Formula & System & Method & Remark & Result \\
\hline
amorphous mixed oxide of indium, gallium and zinc in the atomic proportions 1:3:2 & In atom (with a share of the trapped electrons; neighbours O at 2.27, 2.31, 2.38 and 2.49 Å; nearest metal Ga at 2.88 Å; 3.28 Å from the defect) at an O vacancy holding one H (charge -1; as H on metal; the missing O was bonded to 3 Ga and 1 Zn; nearest metals Ga at 2.0 Å, Ga at 2.2 Å, Ga at 2.4 Å, Zn at 2.4 Å and Ga at 3.0 Å) & DFT-r2SCAN & such values missed their lab check, which had only other elements; a learned potential made the glass; it may ionize in a larger cell; metals trap two of the electrons, and in HSE06 such forms are almost never as stable as charge +1; includes a lasting rearrangement of the glass; the sign means little, as η is near 1 & quadrupole coupling C_Q of ¹¹⁵In 158 MHz; field-gradient asymmetry η 0.80 \\
amorphous In$_{2}$O$_{3}$ & In atom (bonded to 5 O; 2.51 Å from the defect) at interstitial H (charge +1; as a hydroxyl; nearest metals In at 2.5 Å, In at 2.5 Å, In at 2.7 Å, In at 2.8 Å and In at 2.9 Å) & LAK on r2SCAN geometries & such values missed their lab check, which had only other elements; a learned potential made the glass & quadrupole coupling C_Q of ¹¹⁵In 170 MHz \\
amorphous InGaZnO$_{4}$ with a low mass density of 4.75 g cm⁻³ & In atom (bonded to 5 O; 3.41 Å from the defect) at an O vacancy holding one H (charge +1; as H on metal; the missing O was bonded to 2 Ga and 1 Zn; nearest metals Zn at 2.0 Å, Ga at 2.5 Å, Ga at 3.3 Å, In at 3.6 Å and In at 3.7 Å) & LAK on r2SCAN geometries & such values missed their lab check, which had only other elements; a learned potential made the glass; includes a lasting rearrangement of the glass & quadrupole coupling C_Q of ¹¹⁵In 251 MHz \\
amorphous oxide of In and Zn in the atomic ratio 1:1 & In atom (bonded to 5 O; 3.53 Å from the defect) at an O vacancy holding one H (charge +1; as H on metal; the missing O was bonded to 1 In and 3 Zn; nearest metals Zn at 1.7 Å, In at 2.2 Å, Zn at 2.4 Å, Zn at 2.5 Å and In at 3.3 Å) & HSE06 on r2SCAN geometries & such values missed their lab check, which had only other elements; a learned potential made the glass & quadrupole coupling C_Q of ¹¹⁵In 310 MHz \\
amorphous In-Ga-Zn oxide (In:Ga:Zn = 1:1:4) & In atom (bonded to 6 O; 3.32 Å from the defect) at interstitial H (charge -1; as a hydroxyl; nearest metals Ga at 2.5 Å, In at 2.5 Å, In at 2.6 Å, In at 2.7 Å and Zn at 2.8 Å) & HSE06 on r2SCAN geometries & such values missed their lab check, which had only other elements; a learned potential made the glass; it may ionize in a larger cell; metals trap two of the electrons, and in HSE06 such forms are almost never as stable as charge +1; includes a lasting rearrangement of the glass & quadrupole coupling C_Q of ¹¹⁵In 236 MHz \\
amorphous mixed oxide of indium, gallium and zinc in the atomic proportions 3:1:1 & In atom (bonded to 5 O; 3.78 Å from the defect) at an O vacancy holding two H (charge 0; as two H on metals; the missing O was bonded to 2 In and 2 Zn; nearest metals Zn at 1.9 Å, In at 2.2 Å, Zn at 2.5 Å, In at 2.5 Å and Zn at 3.0 Å) & DFT-r2SCAN & such values missed their lab check, which had only other elements; a learned potential made the glass & quadrupole coupling C_Q of ¹¹⁵In 293 MHz; field-gradient asymmetry η 0.46 \\
amorphous oxide of In and Ga in the atomic ratio 1:1 & In atom (bonded to 6 O; to 5 O without the defect; 3.60 Å from the defect) at interstitial H (charge -1; as H on metal; nearest metals Ga at 1.7 Å, In at 2.0 Å, In at 2.7 Å, Ga at 3.0 Å and In at 3.6 Å) & LAK on r2SCAN geometries & such values missed their lab check, which had only other elements; a learned potential made the glass; usually not the lowest form at this charge & quadrupole coupling C_Q of ¹¹⁵In 220 MHz \\
amorphous mixed oxide of indium, gallium and zinc in the atomic proportions 10:1:1 & In atom (bonded to 4 O; 3.06 Å from the defect) at an O vacancy (charge 0; the missing O was bonded to 3 In; nearest metals In at 1.8 Å, In at 2.3 Å, In at 2.3 Å, In at 3.1 Å and In at 3.6 Å) & LAK on r2SCAN geometries & such values missed their lab check, which had only other elements; a learned potential made the glass; it may ionize in a larger cell & quadrupole coupling C_Q of ¹¹⁵In 184 MHz \\
amorphous In-Ga-Zn oxide (In:Ga:Zn = 3:1:2) & In atom (with a share of the trapped electrons; neighbours O at 2.17, 2.19 and 2.24 Å; nearest metal Zn at 3.09 Å; 2.58 Å from the defect) at interstitial H (charge -1; as a hydroxyl; nearest metals Ga at 2.4 Å, In at 2.6 Å, In at 2.7 Å, Zn at 3.3 Å and In at 3.6 Å) & LAK on r2SCAN geometries & such values missed their lab check, which had only other elements; a learned potential made the glass; it may ionize in a larger cell; metals trap two of the electrons, and in HSE06 such forms are almost never as stable as charge +1 & quadrupole coupling C_Q of ¹¹⁵In -238 MHz; field-gradient asymmetry η 0.55 \\
amorphous In-Ga oxide (In:Ga = 3:1) & In atom (bonded to 5 O and 1 H; to 5 O without the defect; 1.92 Å from the defect) at interstitial H (charge -1; as H on metal; nearest metals In at 1.8 Å, In at 1.9 Å, Ga at 2.8 Å, Ga at 3.2 Å and In at 3.5 Å) & DFT-r2SCAN & such values missed their lab check, which had only other elements; a learned potential made the glass; usually not the lowest form at this charge & quadrupole coupling C_Q of ¹¹⁵In 303 MHz; field-gradient asymmetry η 0.52 \\
amorphous In-Ga-Zn oxide (In:Ga:Zn = 1:2:1) & In atom (bonded to 5 O at 2.06 to 2.23 Å), defect-free, quenched sample 1 & DFT-r2SCAN & such values missed their lab check, which had only other elements; a learned potential made the glass & quadrupole coupling C_Q of ¹¹⁵In -208 MHz; field-gradient asymmetry η 0.66 \\
amorphous mixed oxide of indium, gallium and zinc in the atomic proportions 4:1:1 & In atom (bonded to 5 O; to 6 O without the defect; 3.93 Å from the defect) at interstitial H (charge +1; as a hydroxyl; nearest metals Zn at 2.3 Å, In at 2.6 Å, Ga at 2.7 Å, In at 2.7 Å and In at 2.9 Å) & LAK on r2SCAN geometries & such values missed their lab check, which had only other elements; a learned potential made the glass; includes a lasting rearrangement of the glass; the sign means little, as η is near 1 & quadrupole coupling C_Q of ¹¹⁵In 71 MHz \\
amorphous oxide of In and Zn in the atomic ratio 5:1 & In atom (bonded to 5 O; 3.59 Å from the defect) at an O vacancy (charge 0; the missing O was bonded to 1 In and 2 Zn; nearest metals In at 1.7 Å, Zn at 1.7 Å, Zn at 2.6 Å, In at 3.5 Å and In at 3.6 Å) & LAK on r2SCAN geometries & such values missed their lab check, which had only other elements; a learned potential made the glass & quadrupole coupling C_Q of ¹¹⁵In -106 MHz \\
amorphous In-Ga-Zn oxide (In:Ga:Zn = 2:1:1) & In atom (bonded to 5 O; 3.51 Å from the defect) at an O vacancy (charge 0; the missing O was bonded to 2 In and 2 Zn; nearest metals Zn at 1.6 Å, In at 1.9 Å, In at 2.2 Å, Zn at 2.4 Å and In at 3.5 Å) & LAK on r2SCAN geometries & such values missed their lab check, which had only other elements; a learned potential made the glass & quadrupole coupling C_Q of ¹¹⁵In -181 MHz \\
amorphous In-Ga-Zn oxide (In:Ga:Zn = 2:1:2) & In atom (bonded to 5 O; to 6 O without the defect; 2.60 Å from the defect) at an O vacancy holding two H (charge 0; as two H on metals; the missing O was bonded to 2 In, 1 Ga and 1 Zn; nearest metals Zn at 1.9 Å, In at 2.2 Å, Ga at 2.3 Å, In at 2.6 Å and Zn at 3.1 Å) & LAK on r2SCAN geometries & such values missed their lab check, which had only other elements; a learned potential made the glass; includes a lasting rearrangement of the glass & quadrupole coupling C_Q of ¹¹⁵In 159 MHz \\
amorphous oxide of In and Ga in the atomic ratio 2:1 & In atom (bonded to 5 O; 3.90 Å from the defect) at interstitial H (charge -1; as H on metal; nearest metals Ga at 1.5 Å, Ga at 2.6 Å, Ga at 2.9 Å, In at 2.9 Å and In at 3.3 Å) & LAK on r2SCAN geometries & such values missed their lab check, which had only other elements; a learned potential made the glass; usually not the lowest form at this charge; includes a lasting rearrangement of the glass; the sign means little, as η is near 1 & quadrupole coupling C_Q of ¹¹⁵In 242 MHz \\
amorphous mixed oxide of indium, gallium and zinc in the atomic proportions 2:2:1 & In atom (with a share of the trapped electrons; neighbours O at 2.11, 2.17 and 2.19 Å; nearest metal In at 2.91 Å; 3.69 Å from the defect) at interstitial H (charge -1; as a hydroxyl; nearest metals Zn at 2.5 Å, Ga at 2.5 Å, In at 2.8 Å, Zn at 2.8 Å and In at 3.0 Å) & DFT-r2SCAN & such values missed their lab check, which had only other elements; a learned potential made the glass; metals trap two of the electrons, and in HSE06 such forms are almost never as stable as charge +1 & quadrupole coupling C_Q of ¹¹⁵In 266 MHz; field-gradient asymmetry η 0.34 \\
amorphous mixed oxide of indium, gallium and zinc in the atomic proportions 5:1:6 & In atom (bonded to 5 O at 2.08 to 2.28 Å), defect-free, melt-quenched sample 3 & HSE06 on r2SCAN geometries & such values missed their lab check, which had only other elements; a learned potential made the glass & quadrupole coupling C_Q of ¹¹⁵In -286 MHz \\
amorphous mixed oxide of indium, gallium and zinc in the atomic proportions 4:2:3 & In atom (with a share of the trapped electrons; neighbours O at 2.08, 2.13 and 2.17 Å; nearest metal In at 2.84 Å; 1.72 Å from the defect) at an O vacancy (charge 0; the missing O was bonded to 2 In and 2 Zn; nearest metals In at 1.7 Å, In at 2.2 Å, Zn at 2.2 Å, Zn at 2.6 Å and In at 3.4 Å) & DFT-r2SCAN & such values missed their lab check, which had only other elements; a learned potential made the glass & quadrupole coupling C_Q of ¹¹⁵In -204 MHz; field-gradient asymmetry η 0.55 \\
amorphous mixed oxide of indium, gallium and zinc in the atomic proportions 1:1:2 & In atom (bonded to 5 O; 2.53 Å from the defect) at interstitial H (charge -1; as a hydroxyl; nearest metals In at 2.5 Å, In at 2.6 Å, In at 2.8 Å, Zn at 2.8 Å and Ga at 3.0 Å) & DFT-r2SCAN & such values missed their lab check, which had only other elements; a learned potential made the glass; metals trap two of the electrons, and in HSE06 such forms are almost never as stable as charge +1; includes a lasting rearrangement of the glass & quadrupole coupling C_Q of ¹¹⁵In 174 MHz; field-gradient asymmetry η 0.78 \\
amorphous mixed oxide of indium, gallium and zinc in the atomic proportions 1:3:6 & In atom (bonded to 6 O; 2.63 Å from the defect) at interstitial H (charge +1; as a hydroxyl; nearest metals Zn at 2.5 Å, Zn at 2.5 Å, Zn at 2.5 Å, In at 2.6 Å and Zn at 3.1 Å) & HSE06 on r2SCAN geometries & such values missed their lab check, which had only other elements; a learned potential made the glass & quadrupole coupling C_Q of ¹¹⁵In -195 MHz \\
amorphous oxide of In and Zn in the atomic ratio 2:1 & In atom (bonded to 7 O; to 6 O without the defect; 3.93 Å from the defect) at an O vacancy holding two H (charge 0; as two H on metals; the missing O was bonded to 4 In; nearest metals In at 2.1 Å, In at 2.2 Å, In at 2.7 Å, In at 3.0 Å and In at 3.5 Å) & LAK on r2SCAN geometries & such values missed their lab check, which had only other elements; a learned potential made the glass; the structure isn't a minimum in HSE06 & quadrupole coupling C_Q of ¹¹⁵In -170 MHz \\
amorphous mixed oxide of indium, gallium and zinc in the atomic proportions 5:1:3 & In atom (bonded to 6 O at 2.11 to 2.35 Å) (the highest in coupling of 3 such), defect-free, melt-quenched sample 1 & LAK on r2SCAN geometries & such values missed their lab check, which had only other elements; a learned potential made the glass & quadrupole coupling C_Q of ¹¹⁵In 217 MHz \\
amorphous mixed oxide of indium, gallium and zinc in the atomic proportions 2:1:3 & In atom (bonded to 5 O; to 6 O without the defect; 2.09 Å from the defect) at an O vacancy (charge +2; the missing O was bonded to 1 In, 1 Ga and 2 Zn; nearest metals Zn at 1.8 Å, In at 2.1 Å, Zn at 2.5 Å, Ga at 2.7 Å and Zn at 3.1 Å) & LAK on r2SCAN geometries & such values missed their lab check, which had only other elements; a learned potential made the glass; includes a lasting rearrangement of the glass & quadrupole coupling C_Q of ¹¹⁵In 86 MHz \\